Simulation summary

Formula; Symmetry; Case; experiment; Theory; Result
Au12In3Bi; Amm2; -; -; DFT-r2SCAN; "unit-cell parameter a 4.718 Å; unit-cell parameter b 12.47 Å; c-axis length 10.37 Å"
monoclinic Nb₆C₅; C2/m, no. 12; Bi_Nb (site 2 of 2), site fraction 1/18; -; DFT-r2SCAN; "unit-cell parameter a 5.555 Å; unit-cell parameter b 9.562 Å; c-axis length 5.541 Å; average of the 5 shortest interatomic distances from the doping site 2.484 Å; per-atom volume change ΔV/V_0 2.845 %"
AuPSe₄; P1̄, no. 2; -; -; r²SCAN+D3(BJ); "unit-cell parameter a 6.006 Å; unit-cell parameter b 7.298 Å; c-axis length 8.083 Å"
Zn8CS7; P3m1; middle pair; -; DFT-r2SCAN; "unit-cell parameter a 7.443 Å; c-axis length 12.35 Å; d_min(C–C) 5.292 Å"
CaWO₄ (calcium tungstate); I4₁/a, no. 88; -; a = 5.25, c = 11.39 Å (scheelite); DFT-HSE06; "unit-cell parameter a 5.262 Å; c-axis length 11.40 Å"
scandium niobium silicide (Sc₂NbSi₂); P4/mbm, no. 127; Hf_Nb, site fraction 1/6; -; DFT-r2SCAN; "unit-cell parameter a 6.917 Å; c-axis length 3.784 Å; average of the 4 shortest interatomic distances from the doping site 2.758 Å; per-atom volume change ΔV/V_0 0.850 %"
Sr₃Ni₃Ga₄ intermetallic; R3m, no. 160; -; -; DFT-r2SCAN; "unit-cell parameter a 10.31 Å; c-axis length 6.942 Å"
Al₄Ga₄N₅As₃; Cm, no. 8; -; -; DFT-PBEsol; "unit-cell parameter a 11.43 Å; unit-cell parameter b 6.864 Å; c-axis length 8.270 Å"
Al₄InAs₃Sb₂; C2, no. 5; Si_Al (next to 2 As and 2 Sb), site fraction 1/12; -; DFT-r2SCAN; "unit-cell parameter a 13.19 Å; unit-cell parameter b 5.943 Å; c-axis length 9.383 Å; average of the 4 shortest interatomic distances from the doping site 2.541 Å; per-atom volume change ΔV/V_0 -0.065 %"
Ag₂CaGeF₈; Cmmm, no. 65; -; -; DFT-r2SCAN; "unit-cell parameter a 7.397 Å; unit-cell parameter b 7.554 Å; c-axis length 6.683 Å"
PdNF; P-1; Cl substituting for F, 1 in 12; -; DFT-PBEsol; "unit-cell parameter a 3.001 Å; unit-cell parameter b 5.258 Å; c-axis length 5.602 Å; mean dopant–nearest-neighbour distance 2.277 Å; per-atom volume change ΔV/V_0 2.184 %"
Hf₂CuGa intermetallic; Fm3̄m, no. 225; -; -; DFT-r2SCAN; "unit-cell parameter a 6.517 Å; mass per unit volume 11.76 g/cm^3; mean nearest-neighbour distance 2.822 Å; minimum interatomic distance 2.822 Å"
ZnTe (zinc telluride); -; Co_Zn, site fraction 1/27; -; DFT-r2SCAN; "unit-cell parameter a 6.110 Å; average of the 4 shortest interatomic distances from the doping site 2.604 Å; per-atom volume change ΔV/V_0 -0.236 %"
manganese gold selenide (MnAuSe₄); P2/m, no. 10; Br_Se (next to 2 Au and 1 Mn), 6.25% Br-doped; -; DFT-PBEsol; "unit-cell parameter a 4.915 Å; unit-cell parameter b 3.614 Å; c-axis length 7.052 Å; average of the 3 shortest interatomic distances from the doping site 2.573 Å; per-atom volume change ΔV/V_0 0.530 %"
CoNi₃ intermetallic; P6̄m2, no. 187; -; -; DFT-r2SCAN; "unit-cell parameter a 2.460 Å; c-axis length 8.072 Å"
niobium boride (Nb₃B₂); P4/mbm, no. 127; Mn_Nb (12-fold site), 2.78% Mn-doped; -; DFT-r2SCAN; "unit-cell parameter a 6.182 Å; c-axis length 3.289 Å; average of the 12 shortest interatomic distances from the doping site 2.671 Å; per-atom volume change ΔV/V_0 -0.915 %"
Al₂Ga₄AsSb₅; P1, no. 1; In_Ga (next to 4 Sb), site fraction 1/12; -; DFT-r2SCAN; "unit-cell parameter a 6.088 Å; unit-cell parameter b 7.456 Å; c-axis length 8.611 Å; average of the 4 shortest interatomic distances from the doping site 2.786 Å; per-atom volume change ΔV/V_0 1.120 %"
B2 RuTi; Pm3̄m, no. 221; Er_Ti, site fraction 1/16; -; DFT-PBEsol; "unit-cell parameter a 3.063 Å; average of the 8 shortest interatomic distances from the doping site 2.727 Å; per-atom volume change ΔV/V_0 1.601 %"
SnSi3Ge4; Fmm2; In substituting for Sn, 1 in 4; -; DFT-r2SCAN; "unit-cell parameter a 7.996 Å; unit-cell parameter b 16.07 Å; c-axis length 11.42 Å; average of the 4 shortest interatomic distances from the doping site 2.596 Å; per-atom volume change ΔV/V_0 -0.028 %"
BaPbHf2O6; Pmm2; N substituting for O (site 4 of 4), 16.7% N; -; DFT-r2SCAN; "unit-cell parameter a 4.151 Å; unit-cell parameter b 8.570 Å; c-axis length 4.136 Å; average of the 2 shortest interatomic distances from the doping site 2.225 Å; per-atom volume change ΔV/V_0 2.841 %"
Ca₈PtIn₂ intermetallic; P1̄, no. 2; Ag_In, site fraction 1/6; -; DFT-r2SCAN; "unit-cell parameter a 5.405 Å; unit-cell parameter b 7.208 Å; c-axis length 9.754 Å; average of the 9 shortest interatomic distances from the doping site 3.350 Å; per-atom volume change ΔV/V_0 -0.265 %"
Fe3Si; P63/mmc; -; -; DFT-PBEsol; "unit-cell parameter a 4.905 Å; c-axis length 4.058 Å"
SrSnO₃ (strontium stannate); C222₁, no. 20; -; -; DFT-r2SCAN; "unit-cell parameter a 5.770 Å; unit-cell parameter b 10.02 Å; c-axis length 9.786 Å"
Ni₂Cu₇ intermetallic; P6̄2m, no. 189; Pd_Cu (13-fold site), 14.3% Pd-doped; -; DFT-r2SCAN; "unit-cell parameter a 6.951 Å; c-axis length 2.520 Å; average of the 13 shortest interatomic distances from the doping site 2.613 Å; per-atom volume change ΔV/V_0 3.905 %"